First-principles data

Crystal	Space group	Functional	Direction-averaged linear expansion coefficient α_L(300 K) computed with the r2SCAN functional [10⁻⁶/K]	Average linear thermal expansion coefficient from 300 to 1000 K calculated with r2SCAN [10⁻⁶/K]	Mode-averaged Grüneisen parameter at 300 K calculated with the r²SCAN functional	Constant-volume thermal pressure coefficient at 300 K from the r2SCAN functional [MPa/K]
BaTb2NiO5	Immm	r²SCAN, quasi-harmonic to first order	11.3	12.5	1.93	4.86